Within optB88-vdW//r2SCAN+rVV10, (1-ethyl-1,4-cyclohexadiene)(ethylbenzene)ruthenium adsorbed on a full inhibitor layer of bis(dimethylamino)dimethylsilane (bound by SiMe2(NMe2)2 + H* → SiC4H12N* + C2H7N; 0.7 per nm²) on methylated amorphous SiO2 with 2.8 Si-CH3/nm² and 1.4 OH/nm² (model of SiOCH) (1.45 nm² surface unit cell) (remark: not checked against measurements; one patch of a glass that a learned potential made; the slab may have a lower form) is found to have a molecular ΔE_ads (negative for binding) of -0.98 eV.

Within PBE0-D3(BJ)//ωB97X-D3(BJ), gaseous IrCp(NH3) (name: ammine(cyclopentadienyl)iridium) (remark: not checked against measurements) is found to have a vertical ionization energy of 5.73 eV, an adiabatic ionization energy of 5.62 eV, an adiabatic EA (anion rearranges during geometry optimization) of 0.23 eV and a VDE of the anion after isomerisation of 0.71 eV.